rev-vdW-DF2 predicts that Si3H8 adsorbed on Si-terminated TaSi2(10-12) precovered with 7.9 Cl per nm² (supercell area of 1.53 nm²) (remark: this method missed its lab check on clean surfaces; the surface itself rearranges; the layer rearranges into a lower form than its reference; an adsorbed state may be short-lived; it may split as it lands; may include a further rebuilding of the surface) has an adsorption energy (negative if bound) of -0.41 eV.